First-principles data

r2SCAN gives Rb6TaNbSe6Te2 in Cm a volume of 38.4 Å³ per atom. HSE06 gives In<sub>7</sub>AlP<sub>8</sub> in No. 42 a formation energy of -0.38 eV per atom. LDA (VWN) gives Au<sub>Cu</sub> in Ni<sub>3</sub>CuAl<sub>4</sub> in No. 47 (1 in 4) a density of states within about 0.4 eV of the Fermi level of 0.337 states/eV per atom. LAK gives neutral Na<sub>Li</sub> in NaLiBa<sub>2</sub>H<sub>6</sub> in No. 123 (40-atom cell, from the pure elements) (remark: doubtful: it includes the strain energy of another functional's geometry) a formation energy of 0.76 eV. MVS predicts that the (10-10) surface of ScAl2 in P63/mmc (4.6 Å film) has a work function of 3.72 eV. r2SCAN+rVV10 predicts that the (10-11) facet of BaFe<sub>2</sub>H<sub>6</sub> in No. 191 (9.2 Å film) has a work function of 3.65 eV. LDA gives Zr<sub>Hf</sub> (site 2 of 3) in Hf<sub>3</sub>S<sub>4</sub>Te<sub>2</sub> in No. 156 (1 in 12) (remark: doubtful: it includes the strain energy of another functional's geometry) a substitution energy of 0.01 eV. r2SCAN+rVV10 predicts that the (110) facet of NaTl<sub>2</sub>AlF<sub>6</sub> in No. 225 (5.9 Å film) has a computed smallest direct gap of 4.673 eV. r2SCAN gives the (001) facet of VCr<sub>2</sub> in No. 139 (4.3 Å film) (remark: doubtful) a surface energy of 2.56 J/m². HSE06 gives the (110) facet of YSc<sub>2</sub>InN<sub>4</sub> in No. 74 (4.6 Å film) a computed smallest direct gap of 2.085 eV. r2SCAN gives Zn3CdO8 in R-3 (remark: doubtful: it includes the strain energy of another functional's geometry) an energy of mixing from ZnO2 and CdO2 in the Pa-3 structure of 18.62 meV/atom. PBEsol gives MnCoFe<sub>6</sub>Pt<sub>2</sub>Ni<sub>6</sub> in No. 8 a density of 10.74 g/cm³, a mean distance to the nearest neighbour of 2.483 Å, a lattice constant a of 10.13 Å, a lattice constant b of 5.055 Å, a lattice constant c of 8.786 Å and a β of the conventional cell of 125.0 °. optB88-vdW gives the (010) facet of TiMoAl<sub>2</sub> in No. 44 (10.5 Å film) a work function of 4.41 eV. HSE06 gives Ca3Mg4Y2 in P-3m1 (remark: doubtful: it includes the strain energy of another functional's geometry) a formation energy of -0.03 eV per atom. DSH gives neutral V<sub>O</sub> in Pb<sub>2</sub>AlTaO<sub>6</sub> in No. 148 (40-atom cell) a computed gap between filled and empty levels of 1.948 eV. r2SCAN+rVV10+SOC gives neutral V<sub>Pd</sub> in HfRhPdSn in No. 216 (32-atom cell, from the pure elements) a formation energy of 0.74 eV. r2SCAN+D3(BJ) gives O<sub>Se</sub> (site 3 of 4) in 4Ha-NbSe<sub>2</sub> (1 in 24) a substitution energy of -1.82 eV. PBEsol predicts that TbHO2 in P21/m has a shortest distance between two atoms of 0.979 Å. r2SCAN+SOC gives the (11-20) facet of Ba<sub>2</sub>AgSi in No. 160 (9.1 Å film) a work function of 2.42 eV. r2SCAN gives Au<sub>4</sub>Cu<sub>5</sub>Zn in No. 12 a lattice constant a of 13.93 Å, a lattice constant b of 3.905 Å, a lattice constant c of 5.391 Å, a density of 13.71 g/cm³, a mean distance to the nearest neighbour of 2.645 Å and a β of the conventional cell of 104.6 °. PBEsol gives neutral Te<sub>i</sub> in Y<sub>8</sub>Te in No. 189 (27-atom cell) a density of states within about 0.4 eV of the Fermi level of 1.202 states/eV per atom. SevenNet-0 (machine-learned potential) gives Hf<sub>4</sub>TiVN<sub>4</sub> in No. 8 a shear modulus (Hill average) of 74.21 GPa, a Young's modulus (Hill average) of 198.4 GPa, a highest zone-centre vibration of the computed cell of 558.1 cm⁻¹, an energy of mixing from Hf2TiN2 and Hf2VN2 in the C2/m structure of 5.161 meV/atom, a Poisson's ratio (Hill average) of 0.337 and a longitudinal speed of sound in a polycrystal of 5.209 km/s. PBEsol gives the (100) facet of Pd<sub>8</sub>InAl<sub>2</sub> in No. 12 (6.4 Å film) a surface energy of 1.89 J/m². HSEsol gives the (11-20) facet of ZnSe in No. 160 (4.0 Å film) an ionization energy of 6.63 eV. In experiments on ZnSe (F-43m), the ionisation energy is 6.7 eV (approximate value).